Computed values

Crystal  Space group  System  Functional  Remark  Result
non-crystalline In–Ga–Zn oxide with [In]:[Ga]:[Zn] = 2:1:2  -  O atom (bonded to 1 In, 1 Ga and 1 Zn; 3.73 Å from the defect) at interstitial H (charge -1; as H on metal; nearest metals Zn at 1.7 Å, Zn at 1.8 Å, In at 3.0 Å, Ga at 3.0 Å and In at 3.2 Å)  r2SCAN  such values missed their lab check; a learned potential made the glass; usually not the lowest form at this charge  ¹⁷O QCC (C_Q) 3.77 MHz; EFG asymmetry parameter η 0.70
oxygen vacancy near the a-SiO$_2$/β-Ga$_2$O$_3$(010) interface  -  5.3 Å into the β-Ga2O3 from interface 1, at a site bonded to 3 Ga  HSE06  one site in one model; this method missed its lab check  E(+2/0) − E$_V$(β-Ga$_2$O$_3$) 2.89 eV; transition level below conduction band of β-Ga2O3 (+2/0) 1.30 eV; trap energy E$_T$ − E$_V$ for the +2/0 transition, with respect to the a-SiO$_2$ valence band 3.33 eV; (+2/0) charge transition level below the CBM of amorphous SiO$_2$ 4.14 eV
diamond cubic Si  Fd-3m  Ge on Si's site next to interstitial Cu, net spin 0 μB at charge +1 and 1 μB at charge 0  HSE06  depends on the cell's size; such energies were too low in their lab check  vertical emission energy for recombination of a conduction band electron with the defect in charge state +1 0.08 eV; vertical optical transition energy for electron ionization at q = 0 0.10 eV; vertical photoluminescence energy for hole capture at charge 0 1.04 eV; vertical photoionization energy for hole emission from charge state +1 1.06 eV
HfZrO$_4$ (hafnium zirconate)  Pc  Hf-site vacancy (V$_{Hf}$), net spin 1 μB at charge -3 and 0 μB at charge -4  HSE06  one charge is never the lowest (negative U); the carrier changes its orbital on the way; the host also self-traps holes; such barriers missed their lab check, and real ones can be far lower  non-radiative hole-capture barrier by Marcus theory, starting from charge state -4 0.01 eV
first transition state in the aqueous cleavage of the Si-Si bond of SiF-Si at a corner of a ten-atom cage cut from silicon and capped with H, as on a (111) face (a cluster model of silicon) by water (helped by H3PO4)  -  3 further explicit waters, etchant at 1 mol/L, associative path; at this point: Si-O forms  ωB97M-V/SMD//B3LYP-D4  -  bond order (Wiberg) of the Si–Si linkage to the departing fragment 0.89; IAO-derived charge of the silicon center 0.69 e; IAO partial charge of the leaving silicon atom 0.14 e; Wiberg bond index of the forming Si–O bond 0.42
monoclinic HfO2  P21/c  Os on Hf's site, charge 0, spin 1, about C1 symmetry, nucleus: O with 1 Os at 1.94 Å and 2 Hf at 2.06 to 2.17 Å, 1.94 Å from the atom with the most spin  HSE06  -  l = 1 component of the spin population in the atom's PAW sphere 0.066 electrons
amorphous ternary oxide containing indium and zinc in a mole ratio of 1 to 5  -  O atom (bonded to 4 Zn; 3.68 Å from the defect) at interstitial H (charge +1; as a hydroxyl; nearest metals In at 2.5 Å, Zn at 2.5 Å, Zn at 2.6 Å, Zn at 2.8 Å and Zn at 2.8 Å)  HSE06 on r2SCAN geometries  such values missed their lab check; a learned potential made the glass; includes a lasting rearrangement of the glass  ¹⁷O QCC (C_Q) 3.45 MHz
amorphous In-Ga-Zn oxide (In:Ga:Zn = 10:1:1)  -  O atom (neighbours Zn at 1.88 Å (which has 3 O), In at 2.18 Å (5 O), In at 2.29 Å (6 O), In at 2.36 Å (6 O); 2.85 Å from the defect) at an O vacancy (charge +2; the missing O was bonded to 2 In and 1 Zn; nearest metals In at 2.4 Å, Zn at 2.5 Å, In at 2.6 Å, In at 3.3 Å and In at 3.6 Å), 1 eV broadening, energy scale calibrated to ZnO's measured peak  r2SCAN with half a core hole  such values missed their lab check; a learned potential made the glass; the structure isn't a minimum in HSE06; includes a lasting rearrangement of the glass  onset energy of the oxygen K-edge NEXAFS spectrum at the 0.25 Mb level 530.74 eV; absorption-weighted mean photon energy ⟨E⟩ at the O K edge from 528 to 548 eV 538.31 eV; position of the 1st of 2 absorption peaks at the O K edge 533.8 eV; energy of the 2nd of 2 maxima in the oxygen K-edge X-ray absorption spectrum 537.9 eV
N2O adsorbed on Mo(110) precovered with 3.6 PF3 per nm²  -  1.12 nm² cell  rev-vdW-DF2  an adsorbed state may be short-lived; only a state on top of the layer, and a chemisorbed one may have been missed; it may split as it lands  Bader charge on the adsorbate (net) 0.00 e; work function shift upon adsorption 0.01 eV; harmonic ν$_{max}$ of the adsorbate 2265 1/cm
first transition state in the aqueous cleavage of the Si-Si bond of Si(OH)3-Si(SiH3)2GeH3 (a cluster model of SiGe) by water  -  3 further explicit waters, in pure water, associative path; at this point: Si-O forms  ωB97M-V/SMD//B3LYP-D4  -  bond order (Wiberg) of the Si–Si linkage to the departing fragment 0.86; IAO-derived charge of the silicon center 1.56 e; IAO partial charge of the leaving silicon atom -0.22 e; Wiberg bond index of the forming Si–O bond 0.21
gas-phase dissociation Co(CO)(NO)(CNMe) → Co(NO)(CNMe) + CO  -  CNMe: methyl isocyanide  CCSD(T)//ωB97X-D3(BJ)  not checked against measurements; some of this molecule's thresholds have a large triples correction  BDE(0 K) 1.69 eV
rutile SnO2  P42/mnm  Rh on Sn's site, charge +1, spin 1, about D2h symmetry, nucleus: Sn with 6 O at 2.05 to 2.10 Å, 3.2 Å from the atom with the most spin, mean of 2 alike  PBEsol on HSE06 geometries  the isotropic part lacks core polarization  isotropic ¹¹⁹Sn hyperfine coupling constant A$_{iso}$ 73.0 MHz; ¹¹⁹Sn dipolar hyperfine coupling T (A∥ = a$_{iso}$ + 2T) 0.78 MHz
CH$_3$-functionalized amorphous SiO$_2$ (4.1 Si-CH$_3$ per nm²)  -  recoil ejection of Si(CH3) from the surface, kick along the outward normal to the group Si(CH3) as a whole, which has 3 Si-O bonds to the surface and whose Si lies 2.25 Å below the highest atom, 1.45 nm² cell at 0 K  r2SCAN  a learned potential made the glass  mean length of its Si-O bonds to the surface before the kick 1.65 Å; Si-C interatomic distance within the group, before the kick 1.85 Å; mean internal C-H bond length of the group before the kick 1.09 Å; group Bader charge q$_{Bader}$ before recoil 2.43 e; net Bader charge of the kicked silicon atom prior to recoil 3.09 e; average Bader charge on the bonded O neighbours prior to recoil -1.62 e
cubic BN (boron nitride)  F-43m  PKA on the B sublattice, bonded to 4 N, 184-atom cell at 0 K, kicked along [1 1 0.17], 28° from pointing at a bonded neighbour, on a line that passes 0.3 Å from the B atom 2.5 Å ahead, one trajectory after a recoil of 51.4 eV  r2SCAN molecular dynamics  -  ΔE$_{pot}$ at 2.23 fs (relative to the pristine crystal) 9.70 eV; ΔE$_{pot}$ at 3 fs (relative to the pristine crystal) 16.03 eV; ΔE$_{pot}$ at 4.7 fs (relative to the pristine crystal) 15.71 eV; ΔE$_{pot}$ at 6.7 fs (relative to the pristine crystal) 20.72 eV; ΔE$_{pot}$ at 10.33 fs (relative to the pristine crystal) 24.36 eV; ΔE$_{pot}$ at 15.02 fs (relative to the pristine crystal) 29.23 eV
hexagonal 2H-WS$_2$ (P63/mmc) with W sites 4.17% occupied by Ti (7.7×10²⁰ dopants/cm³)  -  bulk layered crystal, periodic array of neutral dopants, at the undoped r2SCAN+rVV10 lattice, no spin-orbit coupling  HSE06 on r2SCAN+rVV10 geometries  not checked against measurements; the valence band edge is ill-defined  energy shift upon doping of the lowest component of the split valence band maximum -0.685 eV; spectral weight of the lowest sublevel of the split valence band edge 16 %; doping-induced shift of the second-lowest sublevel of the split valence band edge 0.303 eV; spectral weight of the second-lowest sublevel of the split valence band edge 83 %
amorphous ternary oxide containing gallium and zinc in a mole ratio of 2 to 1  -  O atom (bonded to 3 Ga at 1.87 to 2.09 Å), defect-free, quenched sample 6  r2SCAN  such values missed their lab check; a learned potential made the glass  ¹⁷O QCC (C_Q) 5.14 MHz; EFG asymmetry parameter η 0.45
MoF$_4$* on Si-terminated Mo$_3$Si(110) precovered with 17.7 Si*/nm²  -  1.35 nm² cell  rev-vdW-DF2  the surface itself rearranges; the search may have missed a lower arrangement of the layer  closest Mo(ads)–Si(surf) contact 2.51 Å; closest F(ads)–Si(surf) contact 1.70 Å; max. Mo-F bond length (adsorbate) 2.29 Å
hydroxylated (-111) surface of monoclinic ZrO$_2$ with 4.5 bridging OH groups per nm²  -  C atom (bonded to 4 C) of intact adsorbed dicobalt hexacarbonyl tert-butylacetylene, coverage 0.75 per nm²  r2SCAN+rVV10  at best metastable, as a reacted form is lower  min. C-C bond distance 1.50 Å; d$_{max}$(C–C) 1.54 Å; vertical offset Δz from the highest non-H atom of the pre-adsorption surface 3.8 Å
aq. reaction producing Cd(OH)$_2$(H$_2$O)$_2$ + TeH$_2$ from H$_2$O + Cd(OH)(TeH)(H$_2$O)$_2$  -  undissociated molecules at 1 mol/L in pure water, no explicit solvent  ωB97M-V/C-PCM//B3LYP-D4  checked against only a few measurements  Δ$_r$G(25 °C) 108.7 kJ mol⁻¹
hydroxylated α-Al2O3(0001), with 15.3 bridging OH per nm²  -  band of the antisymmetric Mo-O stretch of O bonded to two Al and Mo (mixed with the skeletal bend at Al bonded to six O; 2 modes per cell) at the reacting site after the step O-H* + (O)2MoF4* → (O)3MoF3* + HF (earlier: MoF6 binds at O-H and loses F as HF, then the grafted group loses F as HF to another O-H), 1.4 nm² cell  PBEsol  such values missed their lab check in r2SCAN+rVV10; the product may have lower forms; less sure, as it couples to atoms that were held  harmonic freq. (intensity-weighted avg.) 727 1/cm
fifth transition state in the aqueous cleavage of the Si-N bond of Si(NHSiH3)(NH2)2-NH2 (a cluster model of silicon nitride) by two HF  -  3 further explicit waters, etchant at 1 mol/L, its parts already together, associative path; at this point: Si-N breaks  ωB97M-V/SMD//B3LYP-D4  -  WBI of the Si–N bond to the leaving group 0.11; IAO-derived charge of the silicon center 1.81 e; IAO partial charge of the leaving nitrogen atom -0.84 e
the reaction Rh(acac)(cod)* + H* → Rh(cod)* + Hacac* on Rh(100)  -  Hacac: acetylacetone (enol), acac: acetylacetonate, cod: 1,5-cyclooctadiene  harmonic transition-state theory on r2SCAN+rVV10//rev-vdW-DF2  the same calculation in rev-vdW-DF2 missed its lab check on barriers; the saddle is only one stage's, and another may be higher; DFT didn't follow the whole path  log10 of the forward reaction rate per site in s⁻¹ at unit coverages and 200 °C 2.7; log10 of the forward reaction rate per site in s⁻¹ at unit coverages and 300 °C 4.6; log10 of the forward reaction rate per site in s⁻¹ at unit coverages and 400 °C 5.9; log10 of the reverse rate coefficient in s⁻¹ per surface site at 300 °C, for unit coverages of the reacting species 4.4
La,Nb co-doped antipolar orthorhombic Pbca HfO$_2$ with 6.25% La and 6.25% Nb on the cation sites  -  clamped to the polar phase's (001) plane at +2% biaxial strain, in its own lowest orientation, one quasi-random Hf28La2Nb2O64 cell  r2SCAN+rVV10  -  average Bader charge of La 2.15 e; average Bader charge of Hf 2.73 e; average Bader charge of Nb 2.87 e; average Bader charge of O -1.35 e
beta-gallium sesquioxide  C2/m  S–vacancy complex (S$_{O}$–V$_{Ga}$), charge 0, spin 1/2, on the Ga site with 4 O at a mean 1.84 Å and the O site with 3 Ga at a mean 1.87 Å, about C1 symmetry, nucleus: Ga with 3 O at 1.83 to 1.87 Å and 1 S at 2.30 Å, 2.3 Å from the atom with the most spin  r2SCAN on HSE06 geometries  a lower, rearranged state exists; the isotropic part lacks core polarization; in a test radical the isotropic part was over 25% off the all-electron value  Fermi contact term for ⁶⁹Ga -86.0 MHz; b(⁶⁹Ga) (axial hf term, A∥ = a + 2b) 3.47 MHz